First-principles data

| Crystal | System | Method | Result |
|---|---|---|---|
| (101) face of α-cristobalite (SiO2) bearing 4.9 single silanols (≡Si–OH) per square nanometre | reaction O-AlMeCl* + N2H4 → O-AlCl(NHNH2)* + CH4 (co-reactant's ligand exchange; following O-H* + AlMe2Cl → O-AlMeCl* + CH4; the grafted Al is bonded to one O and one OH of the surface), 1.63 nm² supercell | r²SCAN+rVV10 | length of the new Al-N bond in the product 1.82 Å; length of the new H-O bond in the product 1.01 Å |
| AlN(10-10) with full NH2 coverage of the surface Al sites and full H coverage of the surface N sites (one per site) | reaction N-AlMe2* + NH2 → N-AlMe(NH2)* + Me (ligand's substitution by a radical; following N-H* + AlMe3 → N-AlMe2* + CH4; the grafted Al is bonded to one N and one NH2 of the surface), 0.93 nm² surface cell | r²SCAN+rVV10 | length of the new Al-N bond in the product 1.84 Å |